DFT results

AlSc₂Y (space group P4/mmm) by r2SCAN -> atomic volume 23.7 Å³/atom
Cu₂MgCaSi₂ (space group P-3m1) by r2SCAN -> atomic volume 17.0 Å³/atom
Cs₃Br₃F (space group C2/m) by r2SCAN+rVV10 -> atomic volume 39.5 Å³/atom
Cs2CdBr2F2 (space group I4/mmm) by r2SCAN+rVV10 -> atomic volume 27.4 Å³/atom